Calculated properties

Formula  Symmetry  System  experiment  Method  Remark  Specific surface energy [J m⁻²]
zinc-blende GaP  F-43m  (110) surface, 17.5 Å film  surface energy = 1.9 J/m² (zinc-blende, (110) face)  rSCAN  doubtful: it includes the strain energy of another functional's geometry  0.91
(001) monoclinic As4Fe surface  C2/c  8.9 Å film  -  DFT-PBEsol  doubtful  0.78
(10-10) trigonal O7Tl4V2 surface  P-3m1  5.3 Å film  -  SevenNet-0 (machine-learned potential)  -  0.18
(11-20) gamma-CMo surface  -  8.8 Å film  -  PET-OMAD-S (machine-learned potential)  -  3.61
PdNiSi2  P21/m  (010) surface, 5.1 Å film  -  DFT-PBE  doubtful: it includes the strain energy of another functional's geometry  1.56
Nb3CN2  P-6m2  (11-20) surface, 9.0 Å film  -  MACE-MPA-0 (machine-learned potential)  -  2.17
(010) orthorhombic CoF4Na surface  Cmmm  14.2 Å film  -  DFT-PBEsol  -  0.16
AlHfN2F  P-6m2  (11-20) surface, 11.6 Å film  -  revPBE  doubtful: it includes the strain energy of another functional's geometry  0.91